5-layer stack of WSe2 in AbA BcB CbC BaB AbA stacking, site letters run upward through the stack, cations lowercase and anions uppercase; rev-vdW-DF2 (remark: not checked against measurements); atom-averaged electrostatic potential of layer 2 minus that of layer 1 (counting from the bottom): -41.9 mV; atom-averaged electrostatic potential of layer 3 minus that of layer 2 (counting from the bottom): -1.5 mV; atom-averaged electrostatic potential of layer 4 minus that of layer 3 (counting from the bottom): -51.8 mV; atom-averaged electrostatic potential of layer 5 minus that of layer 4 (counting from the bottom): -10.8 mV
AbA/BcB/AbA/CaC/AbA-stacked 5-layer MoS2, site letters run upward through the stack, cations lowercase and anions uppercase; r2SCAN+rVV10 (remark: not checked against measurements); atom-averaged electrostatic potential of layer 2 minus that of layer 1 (counting from the bottom): -45.6 mV; 2D electron density gained by layer 2 from layer 1 beneath it: 1.69 ×10¹² cm⁻²; atom-averaged electrostatic potential of layer 3 minus that of layer 2 (counting from the bottom): 55.4 mV; 2D electron density gained by layer 3 from layer 2 beneath it: -1.78 ×10¹² cm⁻²; atom-averaged electrostatic potential of layer 4 minus that of layer 3 (counting from the bottom): 55.2 mV; 2D electron density gained by layer 4 from layer 3 beneath it: -1.79 ×10¹² cm⁻²
3-layer stack of H-MoTe2 in AbA BcB AbA stacking, site letters run upward through the stack, cations lowercase and anions uppercase; rev-vdW-DF2 (remark: not checked against measurements); atom-averaged electrostatic potential of layer 2 minus that of layer 1 (counting from the bottom): -43.4 mV; atom-averaged electrostatic potential of layer 3 minus that of layer 2 (counting from the bottom): 43.4 mV
stack of α-In2Se3-type Ga2Se3 (fourfold side up), α-In2Se3-type Ga2Se3 (fourfold side down) and α-In2Se3-type Ga2Se3 (fourfold side up) (bottom to top) in AcBbA BcCaB CbAaC stacking, site letters run upward through the stack, cations lowercase and anions uppercase; r2SCAN+rVV10 (remark: not checked against measurements); atom-averaged electrostatic potential of layer 2 minus that of layer 1 (counting from the bottom): -8.2 mV; 2D electron density gained by layer 2 from layer 1 beneath it: 0.60 ×10¹² cm⁻²; atom-averaged electrostatic potential of layer 3 minus that of layer 2 (counting from the bottom): 33.9 mV; 2D electron density gained by layer 3 from layer 2 beneath it: -0.94 ×10¹² cm⁻²
5-layer stack of WS2 in AbA CaC AbA BaB AbA stacking, site letters run upward through the stack, cations lowercase and anions uppercase; rev-vdW-DF2 (remark: not checked against measurements); atom-averaged electrostatic potential of layer 2 minus that of layer 1 (counting from the bottom): 68.5 mV; atom-averaged electrostatic potential of layer 3 minus that of layer 2 (counting from the bottom): -60.8 mV; atom-averaged electrostatic potential of layer 4 minus that of layer 3 (counting from the bottom): -0.8 mV; atom-averaged electrostatic potential of layer 5 minus that of layer 4 (counting from the bottom): -8.1 mV
3-layer stack of MoSi2N4 in AbBcBbA BcCaCcB CaAbAaC stacking, site letters run upward through the stack, cations lowercase and anions uppercase; optB86b-vdW (remark: not checked against measurements); atom-averaged electrostatic potential of layer 2 minus that of layer 1 (counting from the bottom): 138.0 mV; atom-averaged electrostatic potential of layer 3 minus that of layer 2 (counting from the bottom): 133.4 mV
a 4-layer stack of BN in Ab Ca Ab Bc stacking, sites lettered from the bottom, anions in capitals; rev-vdW-DF2 with spin-orbit coupling (remark: not checked against measurements); atom-averaged electrostatic potential of layer 2 minus that of layer 1 (counting from the bottom): -103.1 mV; atom-averaged electrostatic potential of layer 3 minus that of layer 2 (counting from the bottom): 136.3 mV; atom-averaged electrostatic potential of layer 4 minus that of layer 3 (counting from the bottom): 108.1 mV
3-layer stack of InSe in AbbA CaaC AccA stacking, site letters run upward through the stack, cations lowercase and anions uppercase; r2SCAN+rVV10 (remark: not checked against measurements); atom-averaged electrostatic potential of layer 2 minus that of layer 1 (counting from the bottom): 14.1 mV; 2D electron density gained by layer 2 from layer 1 beneath it: -0.42 ×10¹² cm⁻²; atom-averaged electrostatic potential of layer 3 minus that of layer 2 (counting from the bottom): -14.1 mV; 2D electron density gained by layer 3 from layer 2 beneath it: 0.13 ×10¹² cm⁻²
3-layer stack of WSi2N4 in AbBcBbA BaAcAaB AbBcBbA stacking, site letters run upward through the stack, cations lowercase and anions uppercase; rev-vdW-DF2 with spin-orbit coupling (remark: not checked against measurements); atom-averaged electrostatic potential of layer 2 minus that of layer 1 (counting from the bottom): 5.4 mV; atom-averaged electrostatic potential of layer 3 minus that of layer 2 (counting from the bottom): -5.4 mV
stack of α-In2Se3 (fourfold side down), α-In2Se3 (fourfold side up) and α-In2Se3 (fourfold side down) (bottom to top) in AbBcA CaBbC AbBcA stacking, site letters run upward through the stack, cations lowercase and anions uppercase; r2SCAN+rVV10 (remark: not checked against measurements); atom-averaged electrostatic potential of layer 2 minus that of layer 1 (counting from the bottom): 6.1 mV; 2D electron density gained by layer 2 from layer 1 beneath it: 0.00 ×10¹² cm⁻²; atom-averaged electrostatic potential of layer 3 minus that of layer 2 (counting from the bottom): -12.2 mV; 2D electron density gained by layer 3 from layer 2 beneath it: 0.05 ×10¹² cm⁻²
a 3-layer stack of GaS in AbbA CaaC AbbA stacking, sites lettered from the bottom, anions in capitals; rev-vdW-DF2 with spin-orbit coupling (remark: not checked against measurements); atom-averaged electrostatic potential of layer 2 minus that of layer 1 (counting from the bottom): 22.6 mV; atom-averaged electrostatic potential of layer 3 minus that of layer 2 (counting from the bottom): -22.6 mV
a 4-layer stack of MoSe2 in AbA BcB CaC AbA stacking, sites lettered from the bottom, anions in capitals; rev-vdW-DF2 (remark: not checked against measurements); atom-averaged electrostatic potential of layer 2 minus that of layer 1 (counting from the bottom): -43.5 mV; atom-averaged electrostatic potential of layer 3 minus that of layer 2 (counting from the bottom): -55.0 mV; atom-averaged electrostatic potential of layer 4 minus that of layer 3 (counting from the bottom): -63.6 mV